Computed values

RPBE gives S at the Σ19 (331)[1-10] symmetric tilt grain boundary in fcc Cu (one solute atom per 1.11 nm²) (remark: the same calculation in r2SCAN missed its lab check) a minimum segregation energy over all sites, relative to a substitutional site in bulk Cu (negative if bound) of -0.56 eV.